DFT results

Within DFT (r2SCAN), MoSi<sub>2</sub>CN<sub>3</sub> in No. 62 is found to have an energy of formation of -0.64 eV per atom. zirconium palladium germanide (Zr<sub>20</sub>Pd<sub>3</sub>Ge<sub>9</sub>) in No. 193 was studied in DFT (r2SCAN), where its energy of formation equals -0.76 eV per atom. RbIrGe in P4/nmm was studied in DFT (r2SCAN), where its energy of formation equals -0.34 eV per atom. Mg<sub>4</sub>NbV<sub>4</sub>P<sub>15</sub>O<sub>48</sub> in No. 1 was studied in r2SCAN+U, where its energy of formation equals -2.58 eV per atom. Within DFT (r2SCAN), intermetallic CaAuTlIn in No. 51 is found to have an energy of formation of -0.52 eV per atom. Within r2SCAN+rVV10, thallium calcium telluride (Tl<sub>2</sub>CaTe<sub>2</sub>) in No. 164 is found to have an energy of formation of -0.93 eV per atom. Within DFT (r2SCAN), Li2SrBr4 in C2/m is found to have an energy of formation of -2.00 eV per atom. When HfOs (Pm-3m) is measured, the formation enthalpy is -93.4 kJ/mol. Within DFT (r2SCAN), intermetallic HfOs in No. 63 is found to have an energy of formation of -0.29 eV per atom. Within r2SCAN+rVV10, In<sub>13</sub>Ge<sub>2</sub>B<sub>2</sub>As<sub>15</sub>S<sub>64</sub> in No. 1 is found to have an energy of formation of -0.29 eV per atom. Within r2SCAN+rVV10, Bi4NbO7Cl3 in Pc is found to have an energy of formation of -1.80 eV per atom. Within r2SCAN+rVV10, RbGa<sub>2</sub>Al<sub>5</sub>O<sub>2</sub>N<sub>6</sub> in No. 119 is found to have an energy of formation of -1.65 eV per atom. K3Cu3As2S6 in P-1 was studied in hybrid DFT (HSE06), where its energy of formation equals -0.64 eV per atom. intermetallic LaCo<sub>2</sub>Al<sub>2</sub> in No. 139 was studied in DFT (r2SCAN), where its energy of formation equals -0.35 eV per atom. Within hybrid DFT (HSE06), Be2Ga5P5Se2 in R3m is found to have an energy of formation of -0.60 eV per atom. cesium cobalt germanide (CsCo<sub>24</sub>Ge<sub>26</sub>) in No. 189 was studied in DFT (r2SCAN), where its energy of formation equals -0.07 eV per atom. Al2GeO5 in Cc was studied in hybrid DFT (HSE06), where its energy of formation equals -2.59 eV per atom. La<sub>5</sub>Si<sub>2</sub>IF in No. 15 was studied in DFT (r2SCAN), where its energy of formation equals -1.27 eV per atom. Within r2SCAN+U, actinium titanium oxide (Ac<sub>2</sub>Ti<sub>2</sub>O<sub>7</sub>) in No. 227 is found to have an energy of formation of -3.52 eV per atom. BiSbO<sub>3</sub> in No. 14 was studied in DFT (r2SCAN), where its energy of formation equals -1.36 eV per atom. intermetallic Rh<sub>2</sub>TiAl in No. 139 was studied in DFT (r2SCAN), where its energy of formation equals -1.08 eV per atom. copper tantalum oxide (CuTaO<sub>3</sub>) in No. 167 was studied in r2SCAN+U, where its energy of formation equals -2.36 eV per atom. Hf<sub>2</sub>ZrCN<sub>2</sub> in No. 194 was studied in DFT (r2SCAN), where its energy of formation equals -1.69 eV per atom. Within DFT (r2SCAN), intermetallic Tc<sub>2</sub>MnPd<sub>3</sub> in No. 189 is found to have an energy of formation of 0.02 eV per atom. Measurements on Zn(NH2)2 (I41/acd) find a formation enthalpy of -35 kcal/mol, or -0.217 eV/atom (powder). Zn(NH<sub>2</sub>)<sub>2</sub> in No. 122 was studied in hybrid DFT (HSE06), where its energy of formation equals -0.34 eV per atom. Within DFT (r2SCAN), intermetallic TiCoZn<sub>2</sub> in No. 216 is found to have an energy of formation of -0.20 eV per atom. Within DFT (r2SCAN), barium magnesium oxide (BaMg<sub>2</sub>O<sub>3</sub>) in No. 71 is found to have an energy of formation of -2.85 eV per atom. Within r2SCAN+rVV10, Fe3Se7 in P21/c (no spin) is found to have an energy of formation of -0.28 eV per atom. CaNb2Se4 in Pbcm was studied in DFT (r2SCAN), where its energy of formation equals -1.38 eV per atom. potassium calcium vanadium oxide (KCa<sub>6</sub>V<sub>4</sub>O<sub>17</sub>) in No. 166 was studied in r2SCAN+U, where its energy of formation equals -2.92 eV per atom. cesium barium chloride (Cs<sub>4</sub>BaCl<sub>6</sub>) in No. 167 was studied in DFT (r2SCAN), where its energy of formation equals -2.42 eV per atom. LaYO<sub>2</sub>(CN<sub>2</sub>) in No. 55 was studied in r2SCAN+rVV10, where its energy of formation equals -2.38 eV per atom. lutetium hafnium tantalum nitride (LuHfTaN<sub>4</sub>) in No. 36 was studied in DFT (r2SCAN), where its energy of formation equals -1.73 eV per atom.